Calculated properties

orthorhombic Co₇O₂(AsO₆)(AsO₄) [Imma] by r²SCAN+U => phonon cutoff frequency 831 1/cm, zone-center wavenumber ν_LO of the highest longitudinal mode 828 1/cm, first moment of the normalized phonon density of states 362 1/cm, Debye temperature from the mean phonon frequency 695 K, largest frequency gap in the phonon band structure 40 1/cm, zero-point vibrational energy 67.4 meV per atom
monoclinic SbO₂F [C2/c] by r²SCAN => phonon cutoff frequency 905 1/cm, zone-center wavenumber ν_LO of the highest longitudinal mode 905 1/cm, first moment of the normalized phonon density of states 368 1/cm, Debye temperature from the mean phonon frequency 706 K, largest frequency gap in the phonon band structure 50 1/cm, zero-point vibrational energy 68.4 meV per atom
rhombohedral CaHf(SO₄)₃ [R3c] by r²SCAN => phonon cutoff frequency 1356 1/cm, first moment of the normalized phonon density of states 502 1/cm, Debye temperature from the mean phonon frequency 964 K, largest frequency gap in the phonon band structure 288 1/cm, zero-point vibrational energy 93.5 meV per atom, specific isochoric heat capacity c_v at T = 298 K 0.539 kJ/(kg K)
orthorhombic MgH₄S₂I₂ [Cmm2] by r²SCAN+rVV10 => phonon cutoff frequency 2580 1/cm, zone-center wavenumber ν_LO of the highest longitudinal mode 2580 1/cm, first moment of the normalized phonon density of states 614 1/cm, Debye temperature from the mean phonon frequency 1178 K, largest frequency gap in the phonon band structure 1374 1/cm, zero-point vibrational energy 114.2 meV per atom